SiH2SiH2(a) → 2 SiH2(a) over the Co/Si-terminated CoSi2(110) facet | r2SCAN+rVV10//rev-vdW-DF2 (remark: not checked against measurements) | ΔE_rxn (species adsorbed separately) 0.36 eV
a-SiOC (9 at.% C, H-free, Si42C10O64 supercell), reaction Si-O + H2S → Si-SH + H-O of one molecule with one Si-O bond, at one 1.63 Å bond picked as typical, with the attacked Si bonded to 4 O, and the leaving O to 2 Si at an angle of 134° to the bond | transition-state theory on r2SCAN+rVV10 (remark: not checked against measurements; the glass is a bond-switching model; may be several orders of magnitude too high; no tunnelling or back reaction) | log10(k/s⁻¹) at 25 °C, with the molecule already next to the bond -38.2 | log₁₀ of the pseudo-first-order rate constant per bond in s⁻¹, in equilibrium with gas at 1 bar and 25 °C -38.3
gas-phase dissociative ionization e⁻ + Pd(OH)(dmap) → Pd(dmap) + OH⁺ + 2 e⁻, dmap: 1-dimethylamino-2-propoxo | B2GP-PLYP-D3(BJ)//ωB97X-D3(BJ) (remark: not checked against measurements) | thermochemical threshold at 0 K 15.89 eV
pre-abstraction complex for GaF3 + GeH3 → GaF2 + GeH3F (gas phase), doublet | PBE0-D3(BJ)//ωB97X-D3(BJ) (remark: not checked against measurements) | enthalpy minus the summed enthalpies of the isolated reactants, all at 298 K -50.9 kJ/mol
alpha-alumina, germanium dopant on an aluminum site adjacent to a magnesium dopant on an aluminum site, charge +1, spin 1/2, about C1 symmetry, nucleus: Mg with 6 O at 1.93 to 2.11 Å, part of the defect, 2.01 Å from the atom with the most spin | DD-PBE0 on HSE06 geometries (remark: HSE06, which gave the structure, may spread the hole too far) | N↑ − N↓ in the atom's Voronoi cell 0.001 electrons
c-boron nitride, native boron interstitial, net spin 0 μB at charge +3 and 1 μB at charge +2 | DD-r2SCAN (remark: one charge is never the lowest (negative U); one vibration describes it poorly; such values missed their lab check) | Huang-Rhys parameter for charge state +3, from the relaxed geometry of charge state +2 22 | ħΩ (charge +3, +3/+2 configuration coordinate) 99 meV | ħΩ (charge +2, +3/+2 configuration coordinate) 78 meV | free-to-bound emission linewidth at 0 K (hole capture in charge state +2) 0.59 eV
amorphous InGaZnO4, O atom (bonded to 2 In and 1 Ga; 2.80 Å from the defect) at an O vacancy with one H 4.1 Å away (charge -1; as H on metal; the missing O was bonded to 2 Ga and 1 Zn; the metals nearest to the vacant site are In at 2.0 Å, In at 2.1 Å, In at 2.4 Å, Ga at 2.8 Å and Ga at 3.5 Å) | DFT (r2SCAN) (remark: such values missed their lab check; a learned potential made the glass; it may ionize in a larger cell; metals trap two of the electrons, and in HSE06 such forms are almost never as stable as charge +1) | C_Q(¹⁷O) 5.73 MHz | quadrupolar asymmetry parameter ηQ 0.50
c-silicon, substitutional nitrogen atom adjacent to interstitial nickel, net spin 1 μB at charge 0 and 0 μB at charge -1 | DD-r2SCAN (remark: such values missed their lab check) | PL FWHM (0 K, electron capture, initial charge 0) 0.12 eV | free-to-bound emission linewidth at 0 K (hole capture in charge state -1) 0.11 eV